amorphous Ga-Zn oxide (Ga:Zn = 1:5), O atom (neighbours Ga at 1.89 Å (which has 4 O), Zn at 1.89 Å (3 O), Zn at 2.01 Å (4 O), Zn at 2.06 Å (4 O)), defect-free, quenched sample 2, 1 eV broadening, energy scale calibrated to ZnO's measured peak; LAK with a full core hole on r²SCAN geometries (remark: such values missed their lab check; a learned potential made the glass); O K-edge absorption onset at a cross section of 0.25 Mb: 532.38 eV; O K-edge XAS centroid (528–548 eV): 538.88 eV; 1st peak energy in O K-XANES (of 3 peaks): 534.2 eV; E_peak (O K-edge XAS, 2nd of 3 peaks): 537.8 eV; oxygen K-edge NEXAFS peak position (3rd peak out of 3): 543.1 eV
Ga-Zn-O in the amorphous phase (Ga:Zn at. ratio 1:2), O atom (neighbours Zn at 1.88 Å (which has 4 O), Zn at 1.89 Å (4 O), Zn at 1.90 Å (5 O)), undefected host, quenched structure no. 1, broadening width 1 eV, energies corrected to reproduce the experimental peak in ZnO; r²SCAN with half a core hole (remark: such values missed their lab check; a learned potential made the glass); O K-edge absorption onset at a cross section of 0.25 Mb: 531.59 eV; O K-edge XAS centroid (528–548 eV): 538.79 eV; 1st peak energy in O K-XANES (of 2 peaks): 536.5 eV; E_peak (O K-edge XAS, 2nd of 2 peaks): 543.1 eV
In-Ga-O in the amorphous phase (In:Ga at. ratio 1:5), O atom (neighbours Ga at 1.84 Å (which has 4 O), Ga at 1.90 Å (5 O), In at 2.15 Å (5 O)), undefected host, quenched structure no. 8, broadening width 1 eV, energies corrected to reproduce the experimental peak in ZnO; LAK with a full core hole on r²SCAN geometries (remark: such values missed their lab check; a learned potential made the glass); O K-edge absorption onset at a cross section of 0.25 Mb: 532.04 eV; O K-edge XAS centroid (528–548 eV): 539.08 eV; 1st peak energy in O K-XANES (of 4 peaks): 534.1 eV; E_peak (O K-edge XAS, 2nd of 4 peaks): 536.9 eV; oxygen K-edge NEXAFS peak position (3rd peak out of 4): 540.9 eV; 4th peak energy in O K-XANES (of 4 peaks): 544.4 eV
Ga-Zn-O in the amorphous phase (Ga:Zn at. ratio 5:1), O atom (of a hydroxyl; neighbours Ga at 1.88 Å (which has 4 O), Ga at 1.91 Å (5 O); H at 0.997 Å; 1.0 Å from the defect) at interstitial H (charge +1; as a hydroxyl; nearest metals Ga at 2.5 Å, Ga at 2.6 Å, Ga at 2.6 Å, Ga at 2.7 Å and Ga at 3.3 Å), 1 eV broadening applied, energy calibrant: measured ZnO peak; r²SCAN with a full core hole (remark: such values missed their lab check; a learned potential made the glass; includes a lasting rearrangement of the glass); O K-edge absorption onset at a cross section of 0.25 Mb: 533.61 eV; O K-edge XAS centroid (528–548 eV): 540.01 eV; 1st peak energy in O K-XANES (of 2 peaks): 535.1 eV; E_peak (O K-edge XAS, 2nd of 2 peaks): 540.2 eV
In-Zn-O in the amorphous phase (In:Zn at. ratio 1:5), O atom (of a hydroxyl; neighbours Zn at 2.01 Å (which has 4 O), Zn at 2.14 Å (4 O), In at 2.49 Å (6 O); H at 0.976 Å; 0.98 Å from the defect) at interstitial H (charge +1; as a hydroxyl; nearest metals Zn at 2.4 Å, Zn at 2.4 Å, Zn at 2.6 Å, Zn at 2.6 Å and In at 2.7 Å), 1 eV broadening applied, energy calibrant: measured ZnO peak; LAK with a full core hole on r²SCAN geometries (remark: such values missed their lab check; a learned potential made the glass); O K-edge absorption onset at a cross section of 0.25 Mb: 533.58 eV; O K-edge XAS centroid (528–548 eV): 538.76 eV; 1st peak energy in O K-XANES (of 2 peaks): 535.6 eV; E_peak (O K-edge XAS, 2nd of 2 peaks): 544.9 eV
a-InGaZnO4 (low density, 5.24 g/cc), O atom (neighbours Zn at 2.00 Å (which has 4 O), In at 2.05 Å (5 O), In at 2.14 Å (5 O), Zn at 2.18 Å (4 O)), undefected host, quenched structure no. 8, broadening width 1 eV, energies corrected to reproduce the experimental peak in ZnO; LAK with a full core hole on r²SCAN geometries (remark: such values missed their lab check; a learned potential made the glass); O K-edge absorption onset at a cross section of 0.25 Mb: 531.60 eV; O K-edge XAS centroid (528–548 eV): 538.29 eV; 1st peak energy in O K-XANES (of 3 peaks): 534.0 eV; E_peak (O K-edge XAS, 2nd of 3 peaks): 538.4 eV; oxygen K-edge NEXAFS peak position (3rd peak out of 3): 543.2 eV
In-Ga-O in the amorphous phase (In:Ga at. ratio 1:2), O atom (neighbours Ga at 1.92 Å (which has 5 O), In at 2.13 Å (6 O), In at 2.14 Å (6 O), In at 2.38 Å (6 O)), undefected host, quenched structure no. 3, broadening width 1 eV, energies corrected to reproduce the experimental peak in ZnO; LAK with a full core hole on r²SCAN geometries (remark: such values missed their lab check; a learned potential made the glass); O K-edge absorption onset at a cross section of 0.25 Mb: 531.89 eV; O K-edge XAS centroid (528–548 eV): 538.69 eV; 1st peak energy in O K-XANES (of 4 peaks): 533.8 eV; E_peak (O K-edge XAS, 2nd of 4 peaks): 536.2 eV; oxygen K-edge NEXAFS peak position (3rd peak out of 4): 539.7 eV; 4th peak energy in O K-XANES (of 4 peaks): 544.0 eV
amorphous In-Ga-Zn oxide (In:Ga:Zn = 1:3:2), O atom (neighbours Ga at 1.86 Å (which has 4 O), Zn at 1.95 Å (4 O), Zn at 1.97 Å (4 O), In at 2.32 Å (6 O)), defect-free, quenched sample 7, 1 eV broadening, energy scale calibrated to ZnO's measured peak; LAK with a full core hole on r²SCAN geometries (remark: such values missed their lab check; a learned potential made the glass); O K-edge absorption onset at a cross section of 0.25 Mb: 532.84 eV; O K-edge XAS centroid (528–548 eV): 538.62 eV; 1st peak energy in O K-XANES (of 3 peaks): 535.1 eV; E_peak (O K-edge XAS, 2nd of 3 peaks): 538.1 eV; oxygen K-edge NEXAFS peak position (3rd peak out of 3): 544.1 eV